First-principles data

| compound | space group | system | method | result |
|---|---|---|---|---|
| Ba2AlTaO6(211) | Fm-3m | - | r2SCAN | γ_surf 1.3 J/m² |
| CrAs(20-21) | P63/mmc | - | r2SCAN | electron work function 4.8 eV |
| Co5Ge(12-32) | P-3m1 | - | r2SCAN | γ_surf 2.2 J/m² |
| MnV2O7 | R-3 | (01-12) surface | r²SCAN+U | ΔE_ads(H2O) at a metal/metalloid cation site -1.39 eV; ΔE_ads(NH3) at a metal/metalloid cation site -1.84 eV; cation-site adsorption energy of H2O relative to that of NH3 0.45 eV |
| K2Ba5Pt4Zn4C12 | P-3m1 | - | r²SCAN+rVV10 | net magnetic moment μ 0.0 Bohr magnetons per atom |
| TaVO5 | P4/n | - | DD-r²SCANH with spin-orbit coupling | calculated E_g 3.9 eV |
| PbTcO3 | C2/c | - | HSE06 | calculated E_g 2.4 eV |
| Rb2Pd3S4 | Fmmm | (001) surface | r2SCAN | γ_surf 0.1 J/m² |